| Formula | Symmetry | Case | Functional | Remark | Result |
|---|---|---|---|---|---|
| AgBiSF2 | Cmcm | - | DFT (r2SCAN) | - | lattice constant a 3.838 Å; lattice constant c 7.264 Å |
| MgZr3Pt2PdAl2 | Cm | neutral Al-on-Pt antisite, 27-atom cell | TM | - | density of states within about 0.4 eV of the Fermi level 0.521 states/eV per atom |
| ordered Ta0.5Nb0.5Al | #123 | neutral Nb-on-Ta antisite, 32-atom cell, from the pure elements | DFT (r2SCAN) | - | formation energy -0.2 eV |
| Ba2N2At | #2 | La-on-Ba substitution, 1 in 12 | DFT-PBEsol | - | density of states within about 0.4 eV of the Fermi level 0.377 states/eV per atom |
| MgCdZn3Te5 | - | (010) film, about 9 Å thick (on the ordered crystal's own axes), with O for the outermost Te | HISS | - | calculated smallest direct gap 2.390 eV |
| (100) Rh4Zn3Sb surface | #139 | 4.3 Å film | DFT (r2SCAN) | - | surface energy 1.6 J/m² |
| ordered Sn0.25Si0.75 | #59 | neutral Si-on-Sn antisite, 32-atom cell, Sn-rich | DFT-PBEsol | - | formation energy -0.3 eV |
| AlB2-type TaB2 | P6/mmm | V substituting for Ta, 1 in 8 | DFT-PBEsol | - | substitution energy -0.2 eV |
| Ga6AlAsSb6 | Imm2 | Te substituting for Sb (site 3 of 3), 1 in 12 | DFT-PBEsol | doubtful | substitution energy 0.2 eV |
| Sc2Pd4Zn3 | #12 | - | DFT (r2SCAN) | - | density of states within about 0.4 eV of the Fermi level 0.340 states/eV per atom |
| Sc4InSnC2 | #187 | La-on-Sc substitution (site 1 of 2), 1 in 16 | DFT (r2SCAN) | - | substitution energy 1.8 eV |
| (010) Pd5CuGa6 surface | #65 | 19.5 Å film | DFT-PBEsol | - | density of states within about 0.2 eV of the Fermi level 0.318 states/eV per atom |
| Ti3Pt | #223 | In-on-Ti substitution, 1 in 24 | hybrid DFT (HSE06) | - | density of states within about 0.4 eV of the Fermi level 0.753 states/eV per atom |
| MnGaGe | P4/nmm | In substituting for Ge, 1 in 8 | DFT (r2SCAN) | - | lattice constant a 4.080 Å; lattice constant c 5.925 Å; mean distance from the doped site to its 9 nearest neighbours 2.795 Å; change in volume per atom 2.712 % |
| W2N3 | P63/mmc | Br substituting for N (3-fold site), 1 in 24 | mBEEF | - | density of states within about 0.4 eV of the Fermi level 0.324 states/eV per atom |
| Ge2Si9C | #8 | neutral Si-on-Ge antisite (site 1 of 2), 48-atom cell | hybrid DFT (HSE06) | - | calculated widest gap near the Fermi level 0.943 eV; calculated gap between filled and empty levels 0.943 eV |
| InGa2AlAs4 | #5 | - | DFT-PBEsol | - | mean electron effective mass 0.04 electron masses |
| LiFeO3 | #1 | Ru-on-Fe substitution (site 2 of 2), 1 in 6 | vdW-DF-cx | not the ground state | calculated gap between filled and empty levels 0.000 eV |
| KRhTe2 | #166 | Mn-on-Rh substitution, 1 in 7 | PBEsol0 | - | calculated widest gap near the Fermi level 1.115 eV; calculated gap between filled and empty levels 0.000 eV; net spin moment of the cell 4 μB; largest spin moment on one atom 4.435 μB |
| NbRh2Al3 | - | (110) surface slab, about 8 Å thick (on the ordered crystal's own axes), with Ag for the outermost Al | AM05 | - | density of states within about 0.2 eV of the Fermi level 0.668 states/eV per atom |
| (110) MgPd2Cu surface | #225 | 10.7 Å film | DFT (r2SCAN) | - | work function 4.3 eV |
| Ru8CoRhNi6 | #8 | - | DFT-PBEsol | - | density of states within about 0.4 eV of the Fermi level 1.337 states/eV per atom; spin polarisation near the Fermi level -0.11 %; largest spin moment on one atom 0.938 μB; energy of mixing from Ru4RhNi3 and Ru4CoNi3 in the Imm2 structure 0.653 meV/atom |
| Al2TeSe4 | #87 | P-on-Se substitution, 1 in 16 | MS2 | - | net spin moment of the cell 0.976 μB; largest spin moment on one atom 0.235 μB |
| thortveitite-type Mg2P2O7 | - | - | SevenNet-0+D3(BJ) (machine-learned potential) | - | bulk modulus 118 GPa |